Calculated properties

When In incorporated on the Sb sublattice in famatinite Cu3SbS4 in I-42m (1 in 4) is calculated with BEEF-vdW, the electronic density of states near the Fermi level (within about 0.4 eV) is 0.486 states/eV per atom.
When the Ag3Pd5(110) surface in Fmmm (11.4 Å film) is calculated with r²SCAN+SOC (remark: doubtful: it includes the strain energy of another functional's geometry), the surface energy per unit area is 1.28 J/m².
We ran HSE06 on the neutral S vacancy (site 1 of 2) in α-Cu2BaS2 (40-atom cell) and found that its computed maximum gap around the Fermi energy is 2.162 eV and its computed energy gap between occupied and unoccupied states is 2.162 eV. Experiment gives undoped Cu2BaS2 (α, Pnma) a band gap of 2.3 eV.
When a (110) film of Y2NiZn (about 10 Å thick, with Lu for the outermost Y) is calculated with BEEF-vdW, the E_vac − E_F is 3.55 eV.